Calculations on a substitutional fluorine impurity (F_O) in an amorphous oxide of In and Zn in the atomic ratio 2:1 (mean over 3 sites with 2 In around the defect's anion, Fermi level at the conduction band minimum, against ½F2 and ½O2) with HSE06 (remark: a learned potential made the glass; not checked against measurements; some sites trap no further electrons) yield a formation energy in charge state +1 of -1.41 eV.

Calculations on the reaction NH3* + Cl* → NH2* + HCl* on Si-terminated NiSi2(111) with r2SCAN+rVV10//rev-vdW-DF2 (remark: not checked against measurements) yield a reaction energy E_rxn, non-interacting separate adsorbates of 1.26 eV.

Calculations on antisite disorder in AuAl (P21/m) (long-range order parameter 0.76, where 1 is ordered and 0 random) with LDA on PBEsol geometries (remark: the perfect host distorts too; a cell changed shape, which a film might not allow) yield a N(E_F) of 0.25 states/(eV atom) and an energy per atom relative to the perfect crystal of 0.093 eV per atom.

Calculations on an isolated system of one neutral ruthenium atom and one neutral bismuth atom (lowest state found, referenced to the free atoms) with scalar-relativistic CCSD(T) (remark: not checked against measurements) yield an interaction energy at a separation of 1 Å of 313.2 eV and an interaction energy at a separation of 1.1 Å of 204.2 eV.

With ωB97M-V//ωB97X-D3(BJ), we obtain for the gas-phase dissociation AlMe2Ph⁺ → AlMePh + CH3⁺ (remark: not checked against measurements) a 0 K dissociation energy of 4.82 eV.

Calculations on the anatase polymorph of TiO2 doped substitutionally with 1 Ca (for Ti) and interstitially with 2 H per 16 formula units (space group C2, lowest-energy configuration sampled, fully relaxed at zero pressure, a ≤ b in the parent anatase frame, single domain, strain held fixed, 0 K) with PBEsol (remark: the same calculation in r2SCAN+rVV10 missed its lab check) yield a large-signal ε_r (E ∥ b, ±1 MV/cm) of 53.5, a change in b-axis polarization from 0 to 1 MV/cm, for the stiffer sign of the field of 4.60 μC/cm², a stored energy density U under an electric field of 1 MV/cm in the less polarizable sense along b of 2.29 J/cm³, a b-axis polarization induced by a 1 MV/cm field of the softer polarity of 4.69 μC/cm² and a stored energy density at 1 MV/cm along the b axis for the softer field polarity of 2.34 J/cm³.

Calculations on an O atom (bonded to 2 In and 1 Ga; 3.19 Å from the defect) at an O vacancy holding one H (charge +1; as H on metal; the missing O was bonded to 3 In and 1 Ga; nearest metals In at 1.9 Å, In at 2.2 Å, In at 2.6 Å, Ga at 2.7 Å and In at 3.8 Å) in In-Ga-Zn oxide (amorphous, 3:2:1 metal atomic ratio) with LAK on r2SCAN geometries (remark: such values missed their lab check; a learned potential made the glass) yield an electric quadrupole coupling constant C_Q of the O-17 nucleus of 4.94 MHz.

With harmonic transition-state theory on rev-vdW-DF2, we obtain for CH3NH* → CH3* + NH* on TaN(10-11) (ε phase, N-term.) (remark: this method missed its lab check on barriers) a log10 k_fwd (s⁻¹) at 200 °C of 0.1, a log10 k_fwd (s⁻¹) at 300 °C of 2.4, a log10 k_fwd (s⁻¹) at 400 °C of 4.0 and a log10 k_b (s⁻¹ per site, unit coverages) at 300 °C of -7.5.

Calculations on anatase TiO2 with 1 Sr for Ti and 2 Ta for Ti in 16 formula units (lowest arrangement found, stress-free, space group C2) with DD-PBE0 on r2SCAN+rVV10 geometries (remark: not checked against measurements) yield a theoretical VBM–CBM gap of 3.33 eV.

With r2SCAN-D4//PBE0-D3(BJ), we obtain for the gas-phase reaction W(NEtMe)5 → W(NHMe)(NEtMe)4 + C2H4 (remark: not checked against measurements) a ΔH_rxn at 298 K of 74.4 kJ/mol.

With r2SCAN on r2SCAN+rVV10 geometries, we obtain for one NH3 molecule in amorphous SiO2 (at one cell's bottleneck, in a ring of 9 Si and 9 O atoms, centred 2.17 Å from the nearest atom of the undisturbed glass, closest contact H to O 2.05 Å) (remark: not checked against measurements; a learned potential made the glass) a gas permeation barrier, taken as the maximum insertion energy along the easiest path through the glass with respect to the free gas of 0.46 eV and an activation energy for diffusion, from the most stable site to the top of the easiest path through the glass of 0.75 eV.

Calculations on an In atom (neighbours O at 2.06, 2.12, 2.15 and 2.16 Å; nearest metal Zn at 2.82 Å; 2.1 Å from the defect) at an O vacancy holding one H (charge 0; as H on metal; the missing O was bonded to 1 In, 1 Ga and 1 Zn; nearest metals Zn at 1.7 Å, In at 2.1 Å, Ga at 2.5 Å, Zn at 3.2 Å and Zn at 3.5 Å) in a-InGaZnO4 cooled at a rate of 270 × 10¹² K/s with HSE06 on r2SCAN geometries (remark: a learned potential made the glass; this form is never the stable one in HSE06) yield a l = 0 component of the spin population in the atom's PAW augmentation sphere of 0.044 electrons, an α minus β p-electron population in the atom's PAW sphere of 0.046 electrons and a net spin of d character in the atom's projector augmented-wave sphere of 0.024 electrons.

With r2SCAN+rVV10, we obtain for HfO2, tetragonal, S.G. P42/nmc (in-plane cell vectors of the polar phase's (001) plane scaled by 0% biaxial strain, own orientation of lowest energy) a Z*(Hf), mean of 5.26 e and a Z*(O), mean of -2.63 e.

With B2GP-PLYP-D3(BJ)//ωB97X-D3(BJ), we obtain for the gas-phase dissociation AlMe(NMe2)2 → AlMe(NMe2) + NMe2 (remark: not checked against measurements) a bond strength (BDE, 0 K) of 3.92 eV.

With harmonic transition-state theory on optB88-vdW//rev-vdW-DF2, we obtain for the bond scission of adsorbed Al(CH3)Br that gives Al(CH3)* and Br* on tungsten (110) (remark: the same calculation in rev-vdW-DF2 missed its lab check on barriers) a log10 k_b (s⁻¹ per site, unit coverages) at 300 °C of 9.2.

Calculations on adsorbed Pd cluster of size n = 4 on Ru(0001) (not reacted with the substrate) with r2SCAN+rVV10 (remark: this method missed its lab check; a larger cell may hold a lower, longer shape) yield an energy of the heaped or upright form less the flat-lying form of 1.65 eV.

With LDA, we obtain for wurtzite Al0.67Sc0.33N with Y on 16.7% of the cation sites ((0001) film at +3% biaxial strain, one quasi-random Al24Sc16Y8N48 cell) (remark: not checked against measurements) a √(C_33^D/ρ) of 7.04 km/s.

With rev-vdW-DF2//r2SCAN+rVV10, we obtain for tetrakis(tert-butoxo)hafnium adsorbed on a full inhibitor layer of 3-hexyne (bound by hexyne → C6H9* + ½ H2; 2.7 per nm²) on clean (111) facet of Cu (lateral cell area: 1.48 nm²) (remark: not checked against measurements; the inhibitors move aside, over an unknown barrier) an energy change on adsorption of the intact molecule (negative if bound) of -0.90 eV.

With r2SCAN+rVV10, we obtain for the reaction C6H6O3P* + H* → PhPO3H2 at a full inhibitor layer of phenylphosphonic acid (bound by PhPO3H2 + OH* → PC6H6O3* + H2O; 3.6 per nm²) on amorphous Al2O3 with 7.2×10¹⁴ OH/cm² (lateral cell area: 1.11 nm²) (remark: this method missed its lab check on layers' densities and losses; one patch of a glass that a learned potential made; the saddle may be that of another motion; the slab has a lower form) an activation energy of 1.70 eV.

With r2SCAN+rVV10, we obtain for GaN in the NaCl (B1) structure containing 41.7% lutetium on the metal sites (relaxed lattice parameters and positions (zero stress), one Ga28Lu20N48 SQS, no configurational averaging) a Q_Bader(Ga), mean of 1.62 e, a Q_Bader(Lu), mean of 1.98 e and a Q_Bader(N), mean of -1.77 e.

Calculations on interstitial O in wurtzite GaN (P63mc) (charge +1, 1 unpaired electron) with r2SCAN + T-matrix (remark: not checked against measurements; the defect's scattering is probably a little low; a weak resonance can come from the cell's size; leaves out scattering by the defect's spin or reorientation) yield a frequency of resonant phonon scattering of 3.6 THz.

Calculations on an F atom (bonded to Ta; F-Ta 1.84 Å) of intact adsorbed TaF5 on Si(100)-(2×1):H with H–Si–Si–H dimers (surface concentration Γ = 0.85 nm⁻²) with PBEsol ΔSCF on r2SCAN+rVV10 geometries (remark: its lab check passed, but had no case like this) yield a F 1s BE (vs. E_vac of the adsorbate-free surface, one-point calibration to experiment) of 691.35 eV.

Calculations on gaseous BCl2Br⁻ (doublet, anion of: bromodichloroborane) with ωB97X-D3(BJ) yield a zero-point energy of 0.156 eV.

Calculations on the gas-phase dissociative electron attachment e⁻ + YCl2(OMe) → YCl(OMe) + Cl⁻ with B2GP-PLYP-D3(BJ)//ωB97X-D3(BJ) (remark: not checked against measurements) yield a thermochemical threshold at 0 K of 1.73 eV.